{"formula": "Sc3AsTe2", "sg": "R-3m", "case": "(01-12) surface", "xc": "RPBE", "remark": "on (01−12), next to Sc", "Ea(NH3(g) dissociative adsorption, RPBE) [eV]": 0.71, "ΔE‡(NH3* dissociation, RPBE) [eV]": 1.49, "NH3 dissociation TS energy (RPBE) [eV]": 0.708, "dissociative chemisorption energy of NH3 with fragments on neighbouring sites at the RPBE level [eV]": -0.60}
{"formula": "Ba4 O1 Zn1", "sg": "Cmcm", "case": "(100) facet", "xc": "RPBE", "remark": "on (100), N next to Ba, H to Ba and Zn", "Ea(NH3(g) dissociative adsorption, RPBE) [eV]": 0.66, "ΔE‡(NH3* dissociation, RPBE) [eV]": 1.07, "NH3 dissociation TS energy (RPBE) [eV]": 0.66, "dissociative chemisorption energy of NH3 with fragments on neighbouring sites at the RPBE level [eV]": -0.92}
{"formula": "TiNb4C4", "sg": "C2/m", "case": "(31-2) surface", "xc": "RPBE", "remark": "on (31−2), next to Nb", "Ea(NH3(g) dissociative adsorption, RPBE) [eV]": 0.45, "ΔE‡(NH3* dissociation, RPBE) [eV]": 1.04, "NH3 dissociation TS energy (RPBE) [eV]": 0.451, "dissociative chemisorption energy of NH3 with fragments on neighbouring sites at the RPBE level [eV]": -1.05}
{"formula": "As1 Sc4 Te3", "sg": "P6_3/mmc", "case": "(10-10) facet", "xc": "RPBE", "remark": "on (10−10), next to Sc", "Ea(NH3(g) dissociative adsorption, RPBE) [eV]": 0.46, "ΔE‡(NH3* dissociation, RPBE) [eV]": 1.25, "NH3 dissociation TS energy (RPBE) [eV]": 0.459, "dissociative chemisorption energy of NH3 with fragments on neighbouring sites at the RPBE level [eV]": -0.75}
{"formula": "Hg2 Sr3 Tl1", "sg": "Cmmm", "case": "(010) facet", "xc": "RPBE", "remark": "on (010), N next to Sr, H to Hg and Sr", "Ea(NH3(g) dissociative adsorption, RPBE) [eV]": 0.84, "ΔE‡(NH3* dissociation, RPBE) [eV]": 1.34, "NH3 dissociation TS energy (RPBE) [eV]": 0.842}
{"formula": "Nb1 Si1", "sg": "Cmcm", "case": "(111) facet", "xc": "RPBE", "remark": "on (111), next to Nb", "Ea(NH3(g) dissociative adsorption, RPBE) [eV]": 0.93, "ΔE‡(NH3* dissociation, RPBE) [eV]": 1.42, "NH3 dissociation TS energy (RPBE) [eV]": 0.933, "dissociative chemisorption energy of NH3 with fragments on neighbouring sites at the RPBE level [eV]": 0.20}